First-principles data

When Nb4ZnSnC2 in P-6m2 is calculated with r2SCAN meta-GGA, the mean imaginary part of the interband dielectric function from 800 to 2500 nm is 40. When SnPt2Y2 in P4/mbm is calculated with r2SCAN meta-GGA, the stiffness coefficient c11 is 151 GPa, the stiffness coefficient c12 is 91.8 GPa, the stiffness coefficient c13 is 89.8 GPa, the stiffness coefficient c33 is 144 GPa, the stiffness coefficient c44 is 49.5 GPa and the stiffness coefficient c66 is 45.6 GPa. We ran r2SCAN meta-GGA on Pd8La2P in Amm2 and found that its atomic volume is 18.5 A^3/atom. When IrRu5Ti6 in Immm is calculated with r2SCAN meta-GGA, the shortest Ti–Ru bond length is 2.64 Å and the shortest Ti–Ir bond length is 2.67 Å. We ran r2SCAN + spin-orbit coupling on FeTa8 in I4/mmm and found that its orbital magnetic moment of iron with spins along c is 0.063 Bohr magnetons and its Fe orbital magnetic moment (spin quantization axis along [110]) is 0.072 Bohr magnetons. We ran r2SCAN meta-GGA on Ga3AuCa3 in C2/m and found that its perceptual lightness L* is 79, its a* coordinate in CIELAB color space is -1, its CIE b* is 6 and its metric chroma C*ab is 6. When InGeNbO6 in P42nm is calculated with r2SCAN meta-GGA, the zz component of the In electric-field-gradient tensor in its principal axis system is 6.30 ×10²¹ V/m², the asymmetry parameter of the electric field gradient at In is 0.38, the size of the In NMR quadrupolar coupling CQ is 118 MHz, the max. NQR freq. (In) is 19.4 MHz, the zz component of the Ge electric-field-gradient tensor in its principal axis system is 1.99 ×10²¹ V/m² and the asymmetry parameter of the electric field gradient at Ge is 1. When Nb2Ca4O9 in P21/c is calculated with HSE06 hybrid DFT, the theoretical Eg^dir is 4.99 eV and the theoretical electronic band gap Eg with SOC included is 4.94 eV. We ran r2SCAN meta-GGA on Mn8La21Si7C12 in Fm-3m and found that its DOS(EF) is 0.45 per eV per atom. We ran r2SCAN meta-GGA on GaAgMgCa in F-43m and found that its unscreened free-carrier plasma energy ħω_p is 5.76 eV, its energy of the lowest plasmon mode is 12.10 eV, its plasmonic FOM (−Re ε/Im ε) at 633 nm is 1.0, its solar absorptance at zero transmittance is 28 %, its visible light transmittance of a 10 nm film is 31 % and its mean imaginary part of the interband dielectric function from 800 to 2500 nm is 39. We ran r2SCAN meta-GGA on Ba2Pt6SnP in C2/m and found that its average QTAIM charge of Ba is 1.38 e, its average QTAIM charge of Pt is -0.59 e, its average QTAIM charge of Sn is 0.66 e and its average QTAIM charge of P is 0.15 e. When C12H13N5O2S in P-1 is calculated with r2SCAN+rVV10, the electron effective mass along an axis tilted 17 degrees from [1−10] is 5.6 m₀, the electron effective mass along an axis tilted 14 degrees from [110] is 15 m₀ and the electron m* at 5° relative to the c axis is 33 m₀. We ran r2SCAN meta-GGA on CoMg4Y9 in P63/mmc and found that its stiffness coefficient c11 is 75.9 GPa, its stiffness coefficient c12 is 30.8 GPa, its stiffness coefficient c13 is 25.6 GPa, its stiffness coefficient c33 is 90.5 GPa and its stiffness coefficient c44 is 26.1 GPa. When Ba3AuSi2 in P21/c is calculated with r2SCAN meta-GGA, the total magnetic moment per atom is 0.11 Bohr magnetons per atom. When PuCs4O5 in I4 is calculated with r2SCAN+rVV10, the mh* (∥ c) is 26 m₀. We ran r2SCAN meta-GGA on YNaP2O7 in P21 and found that its stiffness coefficient c44 is 15.0 GPa, its stiffness coefficient c55 is 20.7 GPa, its stiffness coefficient c66 is 47.1 GPa, its stiffness coefficient c15 is -10.3 GPa, its stiffness coefficient c25 is -4.3 GPa and its stiffness coefficient c35 is -14.0 GPa.